| crystal | system | functional | remark | result |
|---|---|---|---|---|
| (101) surface of α-cristobalite SiO2 with 4.9 Q³ silanols per nm² | reaction O-BCl2* + H2 → O-BHCl* + HCl (co-reactant's ligand exchange; following O-H* + BCl3 → O-BCl2* + HCl; the grafted B is bonded to one O of the surface), in-plane supercell area of 1.63 nm² | HSE06-D3(BJ)//r2SCAN+rVV10 | not checked against measurements | adsorption energy prior to reaction (negative values indicate binding) -0.09 eV; reaction energy with reactants and products at infinite separation 0.62 eV; energy change on going from infinitely separated reactants to surface-bound products, before any desorb 0.18 eV; desorption energy of the gas-phase product 0.44 eV |
| dimerized silicon (100)-(2×1) with one Si–H bond per dimer atom | reaction Si-H* + SiH3(NiPr2) → Si-NiPr2* + SiH4 (ligand's swap with surface hydrogen), in-plane supercell area of 1.18 nm² | r2SCAN+rVV10 | not checked against measurements | adsorption energy prior to reaction (negative values indicate binding) -0.46 eV; reaction energy with reactants and products at infinite separation 0.40 eV; energy of the separated products relative to the separated reactants for the best site identified -0.29 eV; energy change on going from infinitely separated reactants to surface-bound products, before any desorb 0.19 eV; desorption energy of the gas-phase product 0.21 eV |